Computed values

crystal  case  functional  remark  Eth (thermochemical, 0 K) [eV]
gas-phase electron-impact dissociative ionization SeOBr₂ + e⁻ → Br⁺ + SeOBr + 2e⁻  -  CCSD(T)//ωB97X-D3(BJ)  not checked against measurements  13.34
EI fragmentation Ru(CO)₄(N₂) + e⁻ → [CO]⁺ + Ru(CO)₃(N₂) + 2e⁻ (gas phase)  -  B2GP-PLYP-D3(BJ)//ωB97X-D3(BJ)  not checked against measurements  15.24
gas-phase dissociative electron attachment e⁻ + MoCl3(OiPr) → MoCl2(OiPr)⁻ + Cl  -  B2GP-PLYP-D3(BJ)//ωB97X-D3(BJ)  not checked against measurements  1.90
gas-phase dissociative ionization e⁻ + ScH(vinyl)2 → ScH(vinyl) + C2H3⁺ + 2 e⁻  -  PBE0-D3(BJ)//ωB97X-D3(BJ)  not checked against measurements  12.16
the gas-phase dissociative ionization e⁻ + ZrOI2 → ZrI2 + O⁺ + 2 e⁻  -  ωB97M-V//ωB97X-D3(BJ)  not checked against measurements  21.36
gas-phase ion-pair formation e⁻ + BaMe → Ba⁺ + CH3⁻ + e⁻  -  ωB97M-V//ωB97X-D3(BJ)  not checked against measurements  6.90
gas-phase dissociative ionization e⁻ + InMe2(OtBu) → InMe(OtBu)⁺ + CH3 + 2 e⁻  -  PBE0-D3(BJ)//ωB97X-D3(BJ)  not checked against measurements  8.80
the gas-phase ion-pair formation e⁻ + MoO2Cl2(NMe3) → MoO2Cl2⁻ + NMe3⁺ + e⁻  -  r2SCAN-D4//ωB97X-D3(BJ)  not checked against measurements  5.91
gas-phase dissociative electron attachment e⁻ + GaMe2(PH3) → GaMe2⁻ + PH3  -  r2SCAN-D4//ωB97X-D3(BJ)  not checked against measurements  -0.49
gas-phase dissociative ionization e⁻ + InH3(PMe3) → InH2(PMe3)⁺ + H + 2 e⁻  -  PBE0-D3(BJ)//ωB97X-D3(BJ)  not checked against measurements  8.22
gas-phase ion-pair formation e⁻ + FeCpCl → FeCp⁺ + Cl⁻ + e⁻  -  r2SCAN-D4//ωB97X-D3(BJ)  not checked against measurements  7.89
gas-phase dissociative electron attachment e⁻ + GaCp → Ga⁻ + Cp  -  CCSD(T)//ωB97X-D3(BJ)  not checked against measurements; an atom's spin-orbit lowering may be too small  3.41
gas-phase electron-impact dissociative ionization WF₄Cl₂ + e⁻ → Cl⁺ + WF₄Cl + 2e⁻  -  B2GP-PLYP-D3(BJ)//ωB97X-D3(BJ)  not checked against measurements  15.89
electron-impact cracking of PHCl₂ gas to PCl₂⁺ + H + 2e⁻  -  B2GP-PLYP-D3(BJ)//ωB97X-D3(BJ)  not checked against measurements  11.55
gas-phase ion-pair formation e⁻ + Mo(tBu)Cl5 → MoCl5⁻ + tBu⁺ + e⁻  -  r2SCAN-D4//ωB97X-D3(BJ)  not checked against measurements; the neutral has a lower form  3.03
gas-phase ion-pair formation e⁻ + VO(OiPr)2 → V(OiPr)2⁺ + O⁻ + e⁻  -  B2GP-PLYP-D3(BJ)//ωB97X-D3(BJ)  not checked against measurements  11.75
gas-phase ion-pair formation e⁻ + ZnMe2(py) → ZnMe(py)⁺ + CH3⁻ + e⁻  py: pyridine  B2GP-PLYP-D3(BJ)//ωB97X-D3(BJ)  not checked against measurements  7.65
process e⁻ + Hf(NH₂)₃ → Hf(NH₂)₂⁻ + NH₂ (DEA, gas phase)  -  CCSD(T)//ωB97X-D3(BJ)  not checked against measurements  4.07
the gas-phase dissociative electron attachment e⁻ + iPr-fmd → CH3CHNCHNCH(CH3)2⁻ + CH3  parent molecule: the neutral radical of the N,N'-diisopropylformamidinato ligand  r2SCAN-D4//ωB97X-D3(BJ)  not checked against measurements  0.88
gas-phase dissociative ionization e⁻ + CF2=C=CF2 → C3F3 + F⁺ + 2 e⁻  parent molecule: tetrafluoroallene  r2SCAN-D4//ωB97X-D3(BJ)  -  22.46
the gas-phase dissociative ionization e⁻ + SiHF2I → SiHF2⁺ + I + 2 e⁻  -  CCSD(T)//ωB97X-D3(BJ)  not checked against measurements  11.67
Cl atom elimination from TeO₂Cl upon gas-phase electron capture to leave the TeO₂⁻ anion  -  CCSD(T)//ωB97X-D3(BJ)  not checked against measurements  -1.17
gas-phase ion-pair dissociation e⁻ + GeH₃(SH) → GeH₂(SH)⁺ + H⁻ + e⁻  -  ωB97M-V//ωB97X-D3(BJ)  not checked against measurements  9.97
the gas-phase ion-pair formation e⁻ + FeI(CO)4 → Fe(CO)4⁺ + I⁻ + e⁻  -  r2SCAN-D4//ωB97X-D3(BJ)  not checked against measurements; a ground state's spin is unsure  6.92